crystal  symmetry  system  method  result
GaAgMg2Se4  I-42m  -  SevenNet-l3i5 (machine-learned potential)  bulk modulus 45 GPa
RuPN  Pmn2_1  -  OFR2  volume 11.4 Å³ per atom
Y4ScAs5  I4/m  -  DFT (PBEsol)  volume 23.0 Å³ per atom
Cd5S2SeTe2 (010)  Cm  8.7-Å-thick slab  HSE06 hybrid DFT  ionization potential 6.11 eV
Co7Rh3  Amm2  -  GAM  net magnetic moment 1.54 μB per atom
Zr2V3W  R-3m  neutral Zr vacancy, 24-atom cell, from the pure elements  PET-OMAD-S (machine-learned potential)  formation energy 3.99 eV
Cs2Zn2STe2  C2/m  (110) surface, 4.1 Å film  r2SCAN meta-GGA  ionization potential 4.29 eV
In2S3  Imm2  (100) surface, 11.8 Å film  HISS  electron affinity 4.29 eV